Calculated properties

Formula, Space group, Method, Cohesive energy per atom [eV per atom]
Al4N3P, Pm, AFQMC, 5.216
ordered Al2Sn0.5Si0.5S, I-4, AFQMC, 3.975